First-principles data

| Crystal | Symmetry | Functional | Result |
|---|---|---|---|
| Ga6Ag2Pd | P-3m1, trigonal | DFT (r2SCAN) | D_calc 7.33 g/cc; energy above the convex hull of competing phases 63 meV atom⁻¹; cohesive energy 3.08 eV atom⁻¹; density of states at the Fermi level 0.34 per eV per atom |
| Ca3PCl3 | Pm-3m, cubic | r²SCAN+rVV10 | D_calc 2.37 g/cc; energy above the convex hull of competing phases -29 meV atom⁻¹; cohesive energy 4.38 eV atom⁻¹ |
| Gd2C3N6 | C2/m, monoclinic | r²SCAN+rVV10 | D_calc 5.03 g/cc; energy above the convex hull of competing phases -241 meV atom⁻¹; cohesive energy 6.43 eV atom⁻¹ |
| scandium oxybromide | Pmmn, orthorhombic | rev-vdW-DF2 | D_calc 3.84 g/cc; energy above the convex hull of competing phases -34 meV atom⁻¹ |
| LiCsBr2 | P4/nmm, tetragonal | r²SCAN+rVV10 | D_calc 3.85 g/cc; energy above the convex hull of competing phases 1 meV atom⁻¹; cohesive energy 3.24 eV atom⁻¹ |
| CuSrO2Br | Cmcm, orthorhombic | r²SCAN+rVV10 | D_calc 4.64 g/cc; cohesive energy 4.47 eV atom⁻¹ |
| Co3Fe2Y | Cmmm, orthorhombic | DFT (r2SCAN) | D_calc 7.28 g/cc; energy above the convex hull of competing phases 80 meV atom⁻¹; cohesive energy 4.71 eV atom⁻¹; density of states at the Fermi level 0.57 per eV per atom |
| Ni6La6P17 | I-43m, cubic | DFT (r2SCAN) | D_calc 5.37 g/cc; energy above the convex hull of competing phases -23 meV atom⁻¹; cohesive energy 4.80 eV atom⁻¹; density of states at the Fermi level 0.21 per eV per atom |
| lithium aluminum disulfide | P4_32_12, tetragonal | DFT (r2SCAN) | D_calc 1.99 g/cc; cohesive energy 4.21 eV atom⁻¹ |
| PaCeRa2O6 | C2/m, monoclinic | DFT (r2SCAN) | D_calc 8.37 g/cc; energy above the convex hull of competing phases -82 meV atom⁻¹; cohesive energy 6.55 eV atom⁻¹ |
| Mo2GdCsO8 | P-3m1, trigonal | DFT (PBE) | D_calc 3.69 g/cc; energy above the convex hull of competing phases -38 meV atom⁻¹; cohesive energy 5.97 eV atom⁻¹ |
| MnTi2Si2 | P4/mbm, tetragonal | DFT (PBE) | D_calc 4.84 g/cc; energy above the convex hull of competing phases 63 meV atom⁻¹; cohesive energy 5.38 eV atom⁻¹; density of states at the Fermi level 0.55 per eV per atom |